First-principles data

crystal  space group  system  functional  remark  result
rhombohedral Pt2NiAg(11-20)  R-3m  slab thickness = 5.5 Å  r²SCAN  -  density of states within about 0.2 eV of the Fermi energy 0.592 states/eV per atom; near-E_F spin polarization -47.40 %; max. atomic spin moment m_s 1.265 μB
orthorhombic ZrPtGe(001)  Pnma  slab thickness = 3.8 Å  HSEsol  doubtful: it includes the strain energy of another functional's geometry  surface energy 2.3 J/m²
hexagonal Mg3Y3Cu2Ga(10-10)  P-62m  slab thickness = 19.3 Å  HISS  -  density of states within about 0.2 eV of the Fermi energy 0.492 states/eV per atom
trigonal ordered PtSe1.6Te0.4  P3m1  selenium-site antimony (Sb_Se) (site 5 of 8), 1-in-24 replacement  MS-PBEl  -  density of states within about 0.4 eV of the Fermi energy 0.282 states/eV per atom